First-principles data

ZnRh2Se4 [Fd-3m] by DFT (r2SCAN) -> ρ_calc 6.83 g/cc, energy above the convex hull of competing phases 5 meV/atom, cohesion energy 3.81 eV/atom
Tl2CdSe4 [I-4] by r²SCAN+rVV10 -> ρ_calc 6.78 g/cc, energy above the convex hull of competing phases 42 meV/atom, cohesion energy 2.78 eV/atom
LaNpF6 [Amm2] by DFT (r2SCAN) -> ρ_calc 7.50 g/cc, energy above the convex hull of competing phases 47 meV/atom, cohesion energy 6.01 eV/atom
Th7Sb4Te8 [Pm] by r²SCAN+rVV10 -> ρ_calc 8.78 g/cc, energy above the convex hull of competing phases 60 meV/atom, cohesion energy 5.25 eV/atom, DOS at E_F 0.29 per eV per atom
lanthanum oxide iodide [P4/nmm] by vdW-DF-cx -> ρ_calc 6.10 g/cc, energy above the convex hull of competing phases -174 meV/atom
MnNi4H4 [I4/m] by DFT (r2SCAN) -> ρ_calc 7.62 g/cc, cohesion energy 3.55 eV/atom, DOS at E_F 0.287 per eV per atom
Mn3Co3Ga2C [P4_2/mmc] by DFT (r2SCAN) -> ρ_calc 7.81 g/cc, cohesion energy 4.28 eV/atom, DOS at E_F 0.34 per eV per atom
LiCu5O8 [I-4m2] by DFT (r2SCAN) -> ρ_calc 5.48 g/cc, cohesion energy 3.88 eV/atom, DOS at E_F 0.203 per eV per atom
SrCu2O4 [Fmmm], without spin polarization by DFT (r2SCAN) -> ρ_calc 4.75 g/cc, cohesion energy 4.44 eV/atom
HfOS [P4/nmm] by DFT (r2SCAN) -> ρ_calc 9.30 g/cc, energy above the convex hull of competing phases 56 meV/atom, cohesion energy 6.80 eV/atom
MgV2O4 [I-4] by r²SCAN+U -> ρ_calc 3.23 g/cc, energy above the convex hull of competing phases 318 meV/atom [experiment: MgV2O4 (spinel, Fd-3m): density 4.246 g/cm³ (X-ray density)]
garnet-type Na3Sc2V3O12 by DFT (r2SCAN) -> ρ_calc 3.37 g/cc, energy above the convex hull of competing phases -47 meV/atom, cohesion energy 5.86 eV/atom
Tl4CuOF4 [P4/nmm] by DFT (r2SCAN) -> ρ_calc 8.22 g/cc, energy above the convex hull of competing phases 55 meV/atom, cohesion energy 3.46 eV/atom, DOS at E_F 0.09 per eV per atom
titanium(III) borate [C2/c] by DFT (PBE) -> ρ_calc 4.08 g/cc, energy above the convex hull of competing phases 107 meV/atom, cohesion energy 6.73 eV/atom
Sr3Al2Te2O12 [P-4m2] by DFT (r2SCAN) -> ρ_calc 5.63 g/cc, energy above the convex hull of competing phases 56 meV/atom, cohesion energy 5.11 eV/atom
HgS [P3221] by DFT (PBE) -> ρ_calc 6.88 g/cc, energy above the convex hull of competing phases -161 meV/atom, cohesion energy 1.77 eV/atom [experiment: density 8.1 g/cm³ (trigonal, red, 293 K); HgS (F-43m): cohesive energy 95 kcal/mol (four-coordinate structure)]
Co3Al3Si4 [Im-3m] by DFT (r2SCAN) -> ρ_calc 4.73 g/cc, energy above the convex hull of competing phases 41 meV/atom, cohesion energy 4.71 eV/atom, DOS at E_F 0.27 per eV per atom
Hg7F13 [I4/mmm] by DFT (r2SCAN) -> ρ_calc 9.36 g/cc, energy above the convex hull of competing phases 72 meV/atom, cohesion energy 2.25 eV/atom, DOS at E_F 0.06 per eV per atom
(PHICl)(PHI2) [P1] by r²SCAN+D4 -> ρ_calc 3.57 g/cc
NaMo2O4 [P-1] by r²SCAN+rVV10 -> ρ_calc 5.54 g/cc, energy above the convex hull of competing phases 7 meV/atom, cohesion energy 5.59 eV/atom
ordered Na0.5Li0.5BaF3 [R-3] by DFT (r2SCAN) -> ρ_calc 5.02 g/cc, cohesion energy 4.90 eV/atom
AgMnF4 [C2/m] by r²SCAN+U+rVV10 -> ρ_calc 4.72 g/cc, energy above the convex hull of competing phases 40 meV/atom
LaNi4PdSb3 [Cmcm], without spin polarization by DFT (r2SCAN) -> ρ_calc 8.56 g/cc, cohesion energy 4.27 eV/atom, DOS at E_F 0.474 per eV per atom
CrSb3O6 [C2] by r²SCAN+U -> ρ_calc 6.41 g/cc, energy above the convex hull of competing phases 306 meV/atom
KPtAs [P2_13] by DFT (r2SCAN) -> ρ_calc 6.86 g/cc, cohesion energy 3.79 eV/atom, DOS at E_F 0.195 per eV per atom
Rb2FeF4 [I4/mmm] by r²SCAN+U -> ρ_calc 4.13 g/cc, energy above the convex hull of competing phases -20 meV/atom
YB [R-3m] by DFT (PBE) -> ρ_calc 4.83 g/cc, cohesion energy 5.62 eV/atom, DOS at E_F 0.87 per eV per atom
KMnP [P4/nmm] by DFT (PBE) -> ρ_calc 2.49 g/cc, energy above the convex hull of competing phases -38 meV/atom, cohesion energy 3.21 eV/atom, DOS at E_F 0.35 per eV per atom
PtAu7In2 [Amm2], without spin polarization by DFT (r2SCAN) -> ρ_calc 16.75 g/cc, DOS at E_F 0.278 per eV per atom
Lu3Ni2TaO9 [P2_1/c] by r²SCAN+U -> ρ_calc 9.53 g/cc, energy above the convex hull of competing phases 46 meV/atom
CaLaRu2Rh2 [Imm2] by DFT (r2SCAN) -> ρ_calc 8.85 g/cc, energy above the convex hull of competing phases 89 meV/atom, cohesion energy 5.22 eV/atom, DOS at E_F 0.90 per eV per atom
Li10CuO4(O2)2 [P-4] by DFT (r2SCAN) -> ρ_calc 2.59 g/cc, energy above the convex hull of competing phases 192 meV/atom, cohesion energy 3.75 eV/atom